Calculated properties

W₄Mo₃ (C2/m) was studied in EAM (force field), where its frequency of the lowest Γ-point optical mode (negative values denote imaginary frequencies) equals 135.2 cm⁻¹.
GaBAsSb (Pmm2) was studied in DFT-PBEsol, where its frequency of the lowest Γ-point optical mode (negative values denote imaginary frequencies) equals 62.99 cm⁻¹.
HfNb₅C₃Ge₃ (P3m1) was studied in PET-OMat-S (machine-learned potential), where its frequency of the lowest Γ-point optical mode (negative values denote imaginary frequencies) equals -66.14 cm⁻¹.
MnTa₂W₂Cr (C2/m) was studied in PET-OMat-S (machine-learned potential), where its frequency of the lowest Γ-point optical mode (negative values denote imaginary frequencies) equals 98.43 cm⁻¹.